reaction Mo(CH2CHCH2)Cp(CO)2* → MoCp(CO)2* + CH2CHCH2* on Mo(110) precovered with 9.1 CO per nm², 1.75 nm² cell; rev-vdW-DF2 (remark: the barrier may be far too high, as the path may not begin at the reactant's lowest pose); Mo-C distance in the transition state (breaking bond) 2.97 Å; magnitude of the transition state's imaginary frequency (rigid slab) 96 cm-1; net Bader charge on the adsorbate in the transition state -1.69 e; zero-point correction to the forward barrier -0.05 eV
reaction Mo(cyclo[CCHCHCHCH])(Cp)* → Mo(Cp)* + cyclo[CCHCHCHCH]* on Si-terminated hexagonal MoSi2(10-11); rev-vdW-DF2 (remark: the saddle has no imaginary mode on a rigid slab); Mo-C distance in the transition state (breaking bond) 3.21 Å; net Bader charge on the adsorbate in the transition state -0.90 e; zero-point correction to the forward barrier -0.02 eV